Simulation summary

| Compound | Case | Functional | Remark | Result |
|---|---|---|---|---|
| InGaZnO₄ (amorphous, 6.9 surface OH per nm²) | N atom (in C8H23N2Si; bonded to H, 2 C and Si; donating an H bond to O) of reacted SiH2(NEt2)2 (turned into C8H23N2Si (with H from the slab, on Ga and O)), surface coverage 0.43 nm⁻² | r²SCAN+rVV10 | one small patch, and a learned potential made the glass; the surface is metastable, as it has a lower form; other products may be lower | d_N-H 1.05 angstrom; d_N-C 1.48 angstrom; d_N-Si 2.02 angstrom; H···O distance of the donated hydrogen bond 1.69 angstrom; height relative to the topmost heavy atom of the surface before adsorption 1.5 angstrom |
| bare Cu(111) | N atom (bonded to H, N and C, and to Cu of the surface) of intact adsorbed tBuNHNH2, coverage 1.14 per nm² | r²SCAN+rVV10 | - | d_N-H 1.02 angstrom; internuclear distance of the nitrogen-nitrogen bond 1.45 angstrom; d_N-C 1.50 angstrom; distance from adsorbate N to the bonded surface Cu atom 2.20 angstrom; height relative to the topmost heavy atom of the surface before adsorption 2.2 angstrom |
| hydroxylated α-cristobalite SiO₂(101) (single silanols, 4.9 OH/nm²) | N atom (in CuH3N2; bonded to H, N and Cu) of the adsorbed product of the step O-Cu(hfac)* + N2H4 → O-Cu(NHNH2)* + Hhfac (earlier: Cu(hfac)2 binds at O-H and loses hfac as Hhfac), surface coverage 0.61 nm⁻² | r²SCAN+rVV10 | the product may have lower forms | d_N-H 1.02 angstrom; internuclear distance of the nitrogen-nitrogen bond 1.34 angstrom; d_N-Cu 1.80 angstrom; height relative to the topmost heavy atom of the surface before adsorption 1.4 angstrom |
| pristine iridium (111) substrate | N atom (bonded to 2 H and C, and to Ir of the surface) of intact adsorbed MeNH2, surface coverage 0.98 nm⁻² | r²SCAN+rVV10 | - | d_N-H 1.02 angstrom; d_N-C 1.48 angstrom; distance from adsorbate N to the bonded surface Ir atom 2.15 angstrom; height relative to the topmost heavy atom of the surface before adsorption 2.2 angstrom |
| pristine tantalum (110) substrate | N atom (bonded to 2 H and C, and to Ta of the surface) of intact adsorbed aniline, surface coverage 0.81 nm⁻² | r²SCAN+rVV10 | - | d_N-H 1.02 angstrom; d_N-C 1.43 angstrom; distance from adsorbate N to the bonded surface Ta atom 2.31 angstrom; height relative to the topmost heavy atom of the surface before adsorption 2.4 angstrom |
| β-Si₃N₄(0001) (6.0 OH/nm², 6.0 NH/nm²) | N atom (in C12H33N4Zr; bonded to H, 2 C and Zr; donating an H bond to O) of reacted Zr(NEtMe)4 (turned into C12H33N4Zr (with H from the slab, on O)), surface coverage 0.67 nm⁻² | r²SCAN+rVV10 | the surface is metastable, as it has a lower form; other products may be lower | d_N-H 1.02 angstrom; shortest N-C bond distance 1.48 angstrom; largest bonded N–C distance 1.49 angstrom; d_N-Zr 2.40 angstrom; H···O distance of the donated hydrogen bond 2.11 angstrom; height relative to the topmost heavy atom of the surface before adsorption 2.2 angstrom |
| hydroxylated monoclinic HfO2(-111), with 2.3 terminal OH, 2.3 bridging OH and 2.3 H2O per nm² | N atom (in C2H7N, which has no bond to the surface; bonded to H and 2 C; accepting an H bond from O, donating an H bond to O) of reacted Hf(NMe2)4 (split into C6H19HfN3 (with H from the slab, on Hf and O) and C2H7N (with H from the slab, with no bond to the surface)), coverage 0.76 per nm² | r²SCAN+rVV10 | other products may be lower | d_N-H 1.02 angstrom; d_N-C 1.46 angstrom; H···A hydrogen-bond length (accepted from O) 1.60 angstrom; H···O distance of the donated hydrogen bond 1.94 angstrom; height relative to the topmost heavy atom of the surface before adsorption 1.7 angstrom |
| bare TiN(100) | N atom (bonded to 2 H and C, and to Ti of the surface) of intact adsorbed MeNH2, coverage 0.86 per nm² | r²SCAN+rVV10 | - | d_N-H 1.02 angstrom; d_N-C 1.47 angstrom; distance from adsorbate N to the bonded surface Ti atom 2.28 angstrom; height relative to the topmost heavy atom of the surface before adsorption 2.2 angstrom |